Simulation summary

r2SCAN+rVV10 on rev-vdW-DF2 geometries predicts that an ordered monolayer of the phosphonic acid C6H7O3P (R-PO(OH)2 → RPO3H* + H*, R = phenyl, H* on a surface anion) on clean (001) surface of monoclinic ZrO2 (remark: this kind of calculation missed its lab check; at one density or more, includes a rearrangement of the surface; at one density or more, protons moved, so the layer isn't quite the equation's product) has a packing density with the lowest energy per molecule (out of 2.48 and 3.73) of 2.48 molecules/nm².